Calculated properties

[ZnCl(H₂O)₅]⁺(aq) (six-coordinate octahedral, total spin 0) was studied in B3LYP-D4/C-PCM with 12 explicit outer waters, where its mean bond length from Zn to Cl equals 2.448 Å, its mean bond length from Zn to water equals 2.166 Å, its number of hydrogen bonds donated to the outer waters equals 10 and its number of hydrogen bonds accepted from the outer waters equals 7.